Q: What does scalar-relativistic LDA give for the isolated neutral Si–Bi diatomic system (lowest electronic state found, head-on collision, by centre-of-mass energy) (remark: not checked against measurements)?
A: The distance of closest approach (at 300 eV) is 0.838 Å, the distance of closest approach (at 1000 eV) is 0.595 Å and the distance of closest approach (at 3000 eV) is 0.4131 Å.

Q: What does scalar-relativistic ωB97M-V give for the isolated neutral Cl–V diatomic system (lowest electronic state found, head-on collision, by centre-of-mass energy) (remark: not checked against measurements)?
A: The distance of closest approach (at 1 eV) is 1.627 Å, the distance of closest approach (at 3 eV) is 1.559 Å, the distance of closest approach (at 10 eV) is 1.407 Å, the distance of closest approach (at 30 eV) is 1.196 Å, the distance of closest approach (at 100 eV) is 0.922 Å and the distance of closest approach (at 300 eV) is 0.703 Å.